DFT results

At the SevenNet-0 (machine-learned potential) level, a neutral nickel-on-chromium antisite (Ni_Cr) in CrNi3 [P6_3/mmc, hexagonal] (supercell of 24 atoms, under nickel-rich conditions) shows an E_f of -0.3 eV. According to r2SCAN-L, CaScTiPt2 [I-4m2, tetragonal] (remark: doubtful: it includes the strain energy of another functional's geometry) has an enthalpy of formation of -0.9 eV/atom. According to DFT (PBEsol), Y3Ag2Al [P4/mmm, tetragonal] has an enthalpy of formation of -0.4 eV/atom. At the MACE-MPA-0 (machine-learned potential) level, Cs2GeCl5Br [I4mm] shows a volume of 35 Å³ per atom. At the DFT (PBEsol) level, In5CP4 [I4/m, tetragonal] shows a density of states within about 0.4 eV of the Fermi energy of 0.513 states/eV per atom. According to MACE-MPA-0 (machine-learned potential), MgCdHg3O5 [Cm] has an isotropic shear modulus μ (Hill approximation) of 23.61 GPa, a polycrystalline Young's modulus (Hill) of 65.64 GPa, a highest phonon frequency at q = 0 for the cell used in the calculation of 395.6 1/cm, a Poisson's ratio (Voigt–Reuss–Hill average) of 0.390, an aggregate compressional wave velocity VP of 3.679 km s⁻¹ and a transverse sound velocity vt of the polycrystalline aggregate of 1.563 km s⁻¹. According to r2SCAN+D3(BJ), a neutral oxygen interstitial (O_i) in CaCuAs [P-6m2, hexagonal] (periodic cell with 24 atoms) has a density of states within about 0.4 eV of the Fermi energy of 0.227 states/eV per atom. At the HISS+SOC level, the PdAu2Sn2Sb2(110) surface [C2/m, monoclinic] (film thickness 11.8 Å) shows a computed bandgap of 0.0 eV. At the DFT (PBEsol) level, tribarium tungstate [C2/m, monoclinic] shows a volume of 17 Å³ per atom. According to TM, Ba3Sr3SnPb2Ge3 [C2, monoclinic] has a computed bandgap of 0.0 eV. According to HSE06 hybrid DFT, an iron-on-aluminum substitution (Fe_Al) in D0c Pt3Al (1 in every 8 substituted) (remark: doubtful) has a M_tot per cell of 5.069 Bohr magnetons. At the OFR2 level, a carbon-on-oxygen substitution (C_O) in α-tin monoxide (1 in every 16 substituted) (remark: doubtful: it includes the strain energy of another functional's geometry) shows a substitution energy E_sub of 5.8 eV.